{"formula": "Cu3RhMg2(01-12)", "sg": "R-3m, rhombohedral", "xc": "r2SCAN meta-GGA", "work function [eV]": 4.1}
{"formula": "Sn2CuBa(131)", "sg": "Cmcm, orthorhombic", "xc": "r2SCAN meta-GGA", "surface energy [J/m²]": 0.6}
{"formula": "Ru3MnSi8", "sg": "P4/mmm, tetragonal", "xc": "r2SCAN meta-GGA", "density [g/cm³]": 5.80, "energy above competing phases [meV/atom]": 135, "cohesive energy [eV/atom]": 5.30, "states at Fermi level [per eV per atom]": 0.22}
{"formula": "half-Heusler PdZrGe", "xc": "r2SCAN meta-GGA", "computed band gap [eV]": 0.7}
{"formula": "Bi2Hg4Rb3", "sg": "C2/m, monoclinic", "xc": "DFT (PBEsol)", "formation energy [eV per atom]": -0.3}
{"formula": "monoclinic wolframite scandium orthoniobate", "xc": "r2SCAN meta-GGA", "mean voltage with Li down to 0.05 V [V]": 0.94, "capacity for Li down to 0.05 V [mAh/g]": 664, "change of volume with Li down to 0.05 V [%]": 52}
{"formula": "Ti3GeO8", "sg": "Cmmm, orthorhombic", "xc": "HSE06 hybrid DFT", "computed least direct gap [eV]": 3.14}
{"formula": "V2Cr2C3", "sg": "C2/m", "xc": "r2SCAN meta-GGA", "largest atomic moment [μB]": 1.39, "magnetisation [T]": 0.00, "size of the spin polarisation at Fermi level [%]": 0.00, "lead of parallel spins over the best other order [meV per magnetic atom]": -46}